{"formula": "perovskite polymorph of PbTiO3", "case": "(110) layer biaxially strained by 0%, P1 space group, pseudocubic a axis no longer than b", "xc": "PBEsol", "remark": "the same calculation in PBEsol on the r2SCAN+rVV10 structure missed its lab check", "optical relative permittivity parallel to a": 7.53, "optical dielectric constant along the b axis": 6.99, "ε^∞_cc": 7.27}
{"formula": "GaAs", "case": "interstitial Mo diffusion, path: the lowest for long-range travel, charge +2", "xc": "HSE06", "remark": "a change of spin could lower the barrier", "migration barrier Em [eV]": 1.48}
{"formula": "hafnium on the gallium site near the interface of a-Al2O3 on a-InGaZnO4", "case": "layer: amorphous InGaZnO4, distance from interface 2: 0.4 Å, bonded atoms: 5 O", "xc": "HISS", "remark": "one site in one model; shallow levels aren't counted", "stable charge state across the a-InGaZnO4 band gap [e]": 1}
{"formula": "polar orthorhombic Hf0.5Zr0.5O2(111) thin film (space group Pca2_1) with iridium (111) top and bottom electrodes shorted together", "case": "6 cation planes thick, ordered alloy, fcc Ir strained to fit the film, abrupt single-domain model, polarization counted from cubic fluorite, with 1/2 O removed for each outermost cation at its top interface, at the top electrode", "xc": "LDA on r2SCAN+rVV10 geometries", "remark": "the same calculation in r2SCAN+rVV10 missed its lab check; includes any change in the interface's bonding", "n-type SBH difference between polarization states (away from minus toward the electrode) [eV]": 0.01}
{"formula": "YAG (Y3Al5O12)", "sg": "Ia-3d", "case": "interstitial Li", "xc": "r2SCAN with HSE06 band edges", "remark": "a lower state may be missing; a further charge may be stable", "most positive stable charge [e]": 1, "minimum stable charge state [e]": 0.00}
{"formula": "bare Si0.5Ge0.5(100) slab with surface dimers buckled in a p(2 × 2) pattern", "case": "Zr atom (bonded to 4 Cl, and to 2 Ge of the surface) of intact adsorbed ZrCl4, θ = 0.82 nm⁻²", "xc": "HSE06 ΔSCF on r2SCAN+rVV10 geometries", "remark": "its lab check passed, but had no case like this; one random arrangement of the alloy; its calibration, in a metal, may not carry over; less sure, as electrons probably drifted into a level that the hole pulls down; less sure for a transition metal in a compound", "BE(Zr 3d5/2) relative to E_vac of the surface prior to adsorption (single-line experimental calibration) [eV]": 186.61}
{"formula": "Ge(100)-(2×1) with two H atoms per dimer, one at each end", "case": "F atom (bonded to Ge of the surface; accepting an H bond from F) of reacted F2 (split into HF (with H from the slab, with no bond to the surface) and F (on Ge)), θ = 0.78 nm⁻²", "xc": "PBEsol ΔSCF on r2SCAN+rVV10 geometries", "remark": "not checked against measurements; other products may be lower", "F 1s binding energy shift relative to F bonded to F in gas-phase F2 [eV]": -7.47}
{"formula": "reaction of [Zr(OH)4(H2O)2] with C4H7NO4 in water to give [Zr(C4H5NO4)(OH)2(H2O)2] and 2 H2O", "case": "ligand, in any protonation state: iminodiacetate", "xc": "ωB97M-V/SMD//B3LYP-D4 with 12 explicit outer waters", "remark": "not checked against measurements, and ωB97M-V/SMD's mean absolute error on binding constants is 2.5 log units", "log K at 25 °C": 11.4, "ΔrG° at 25 °C [kJ mol⁻¹]": -65.3}
{"formula": "a-Ga-Zn-O (cation ratio Ga:Zn = 5:1)", "case": "O atom (bonded to 3 Ga at 1.85 to 2.07 Å), pristine structure from quench run 6", "xc": "r2SCAN", "remark": "such values missed their lab check; a learned potential made the glass", "electric quadrupole coupling constant C_Q of the O-17 nucleus [MHz]": 5.12, "asymmetry parameter η of the electric field gradient tensor": 0.49}
{"formula": "in-plane diffusion of the H interstitial within the (11-22) twin boundary in WC-type TaN", "xc": "PBEsol", "remark": "not checked against measurements", "segregation energy referenced to the identical defect in bulk TaN (negative values favor segregation) [eV]": -1.49}
{"formula": "α-PdCl2(110)", "case": "reaction Pd(PMe3)* + PMe3(g) → Pd(PMe3)2* at a top Pd atom (originally bonded to 4 Cl), 1.55 nm² cell", "xc": "RPBE//r2SCAN+rVV10", "remark": "not checked against measurements; a state may be metastable", "ΔE of ligand uptake [eV]": -0.78}
{"formula": "diffusion of Mn along the (11-22)[1-100] symmetric tilt GB in hcp Ru", "xc": "PBEsol", "remark": "the same calculation in r2SCAN missed its lab check", "segregation energy relative to the most stable site in bulk Ru (negative = favourable) [eV]": 0.02}